Computed values

scalar-relativistic Hartree-Fock gives an isolated pair of neutral S and Ca atoms (lowest electronic state found, classical scattering by the repulsive part of the potential, by centre-of-mass energy) (remark: not checked against measurements) a transport cross-section σ_tr at E = 100 eV of 3.50 Å², a transport cross-section σ_tr at E = 300 eV of 1.99 Å², a transport cross-section σ_tr at E = 1000 eV of 0.870 Å² and a transport cross-section σ_tr at E = 3000 eV of 0.377 Å². scalar-relativistic PBE0 predicts that the isolated neutral O–Au diatomic system (lowest-energy state found, classical scattering from the repulsive branch, as a function of c.m. collision energy) (remark: not checked against measurements) has a transport cross-section σ_tr at E = 100 eV of 2.99 Å², a transport cross-section σ_tr at E = 300 eV of 1.85 Å², a transport cross-section σ_tr at E = 1000 eV of 0.971 Å² and a transport cross-section σ_tr at E = 3000 eV of 0.473 Å². scalar-relativistic r2SCAN predicts that an isolated pair of neutral K and Kr atoms (lowest electronic state found, classical scattering by the repulsive part of the potential, by centre-of-mass energy) (remark: not checked against measurements) has a transport cross-section σ_tr at E = 100 eV of 4.53 Å², a transport cross-section σ_tr at E = 300 eV of 2.53 Å², a transport cross-section σ_tr at E = 1000 eV of 1.20 Å² and a transport cross-section σ_tr at E = 3000 eV of 0.576 Å². scalar-relativistic r2SCAN gives the isolated neutral H–S diatomic system (lowest-energy state found, classical scattering from the repulsive branch, as a function of c.m. collision energy) (remark: not checked against measurements) a transport cross-section σ_tr at E = 100 eV of 0.737 Å², a transport cross-section σ_tr at E = 300 eV of 0.285 Å², a transport cross-section σ_tr at E = 1000 eV of 0.0786 Å² and a transport cross-section σ_tr at E = 3000 eV of 0.0201 Å².